Computed values

At the r2SCAN meta-GGA level, IrZr2Ge (P21/m, no. 11) shows an electrons per atom (filled shells, Ge 4p) of 3.2 and a band centre from the Fermi level (filled shells, Ge 4p) of -3.12 eV.

According to r2SCAN+rVV10, AlGaHgSe4 (I-4, no. 82) has an electrons per atom (filled shells, Se 4p) of 4.6 and a band centre from the valence band top (filled shells, Se 4p) of -2.18 eV.

At the r2SCAN meta-GGA level, Au14AgPd (Amm2, no. 38) shows an electrons per atom (filled shells, Pd 4d) of 9.5, a band centre from the Fermi level (filled shells, Pd 4d) of -2.07 eV, an electrons per atom (filled shells, Ag 4d) of 9.9, a band centre from the Fermi level (filled shells, Ag 4d) of -4.41 eV, an electrons per atom (filled shells, Au 5d) of 9.8 and a band centre from the Fermi level (filled shells, Au 5d) of -4.20 eV.

According to r2SCAN+rVV10, C22H18N4O4 (P-1, no. 2) has an electrons per atom (filled shells, N 2p) of 3.6 and a band centre from the valence band top (filled shells, N 2p) of -6.53 eV.